{"compound": "clean (110) surface of InP", "system": "reaction SiH4(g) → SiH3* + H* (dissociative adsorption; SiH3 goes to the P atom and H to the In atom) at two bonded surface atoms (bare In and bare P), 1.47 nm² supercell", "method": "r2SCAN+rVV10", "length of the new Si-P bond in the product [Å]": 2.23, "length of the new H-In bond in the product [Å]": 1.73}